Compound & System & Theory & Remark & Result \\
\hline
clean Pt(111) surface & reaction Hf(NMe2)4 → C8H23HfN4* + H* (by C-H scission; Hf(NMe2)4 = tetrakis(dimethylamido)hafnium) at a full inhibitor layer of aniline (bound by aniline → aniline*; 1.8 per nm²), less one molecule per cell,, 1.67 nm² cell, gas at 10 Pa & transition-state theory on rev-vdW-DF2//r2SCAN+rVV10 & not checked against measurements; assumes that the H is carried off; with estimated vibrations & log10 of the net rate per site in s⁻¹ at 150 °C, ignoring competing reactions 2.0; log10 of the net rate per site in s⁻¹ at 250 °C, ignoring competing reactions 3.6; log10 of the net rate per site in s⁻¹ at 350 °C, ignoring competing reactions 2.5 \\
clean Ir(111) surface & surface Ir atom (bonded to 9 Ir, and to N of the adsorbate; 0.2 Å above the adsorbate-free surface's top heavy atom) beside reacted ZrCp(NMe2)3 (split into C9H17N2Zr (on Ir) and C2H6N (on Ir)), coverage 0.98 per nm² & PBEsol ΔSCF on r2SCAN+rVV10 geometries & its lab check passed, but had no case like this; other products may be lower & Ir 4f7/2 XPS peak position on a Fermi-referenced binding-energy scale calibrated with one measured line 60.91 eV; ΔBE(Ir 4f7/2) vs. the substrate peak 0.11 eV \\